Calculated properties

1. CaYPd6 (P4/mmm, No. 123), calcium-site strontium (Sr_Ca), 1 of 4 replaced: HSE03 density of states within about 0.4 eV of the Fermi level 0.409 states/eV per atom
2. Sn2Ge3 (C2/m, No. 12), neutral germanium vacancy defect (Vac_Ge) (site 3 of 3), periodic cell with 30 atoms: DFT (r2SCAN) density of states within about 0.4 eV of the Fermi level 0.205 states/eV per atom
3. PtPdGe4 (R-3m, No. 166), neutral palladium antisite on the platinum site (Pd_Pt), periodic cell with 24 atoms: DFT-PBEsol density of states within about 0.4 eV of the Fermi level 0.414 states/eV per atom
4. Ta2NbW3 (Cmmm, No. 65), neutral niobium antisite on the tungsten site (Nb_W) (next to 2 Nb and 6 Ta), periodic cell with 36 atoms: DFT (LDA) density of states within about 0.4 eV of the Fermi level 0.752 states/eV per atom
5. MgNiIn5 (P4/mmm, No. 123), magnesium-site calcium (Ca_Mg), 1 of 4 replaced: MS-B86bl density of states within about 0.4 eV of the Fermi level 0.420 states/eV per atom
6. MnPdNi6 (P-6m2, No. 187): DFT-PBEsol density of states within about 0.4 eV of the Fermi level 1.312 states/eV per atom, spin polarisation near the Fermi level -39.67 %, largest spin moment on one atom 3.184 μB
7. Ta2Nb2Mn (I4/mmm, No. 139), tantalum-site titanium (Ti_Ta), 1 of 10 replaced: DFT-PBEsol density of states within about 0.4 eV of the Fermi level 0.916 states/eV per atom
8. Ir8Pt (I4/mmm, No. 139), neutral interstitial oxygen (O_i), periodic cell with 27 atoms: SG4 density of states within about 0.4 eV of the Fermi level 1.001 states/eV per atom
9. FePd2Ni (P2/m, No. 10), neutral nickel antisite on the palladium site (Ni_Pd) (next to 4 Fe, 2 Ni and 6 Pd), periodic cell with 32 atoms: r2SCAN+rVV10 density of states within about 0.4 eV of the Fermi level 0.792 states/eV per atom, spin polarisation near the Fermi level -61.61 %, net spin moment of the cell 36.66 μB, largest spin moment on one atom 3.289 μB
10. FeCoNiAl (F-43m, No. 216): MGGAC density of states within about 0.4 eV of the Fermi level 0.591 states/eV per atom, spin polarisation near the Fermi level -56.25 %, largest spin moment on one atom 3.195 μB
11. CaAu10Ag2 (P-1, No. 2), neutral silver self-interstitial (Ag_i), periodic cell with 26 atoms: DFT-PBEsol density of states within about 0.4 eV of the Fermi level 0.284 states/eV per atom
12. C40 TaSi2: DFT (LDA) density of states within about 0.4 eV of the Fermi level 0.298 states/eV per atom
13. Mo3NiB3 (Cmcm, No. 63), molybdenum-site chromium (Cr_Mo) (15-fold site), 1 of 18 replaced: hybrid DFT (HSE06) density of states within about 0.4 eV of the Fermi level 0.276 states/eV per atom
14. Ca2Pd4AlGe3 (P-4m2, No. 115), aluminum-site indium (In_Al), 1 of 4 replaced: hybrid DFT (HSE06) density of states within about 0.4 eV of the Fermi level 0.401 states/eV per atom
15. Hf3Ge (P1): DFT (LDA) density of states within about 0.4 eV of the Fermi level 0.882 states/eV per atom
16. RuCu3Al6 (P3m1, No. 156), neutral copper vacancy defect (Vac_Cu) (site 3 of 3), periodic cell with 30 atoms: DFT-PBEsol density of states within about 0.4 eV of the Fermi level 0.256 states/eV per atom